Calculated properties

With DFT (PBEsol), we obtain for In4Sb3Se (space group Pmm2, No. 25) a bulk modulus of 55 GPa.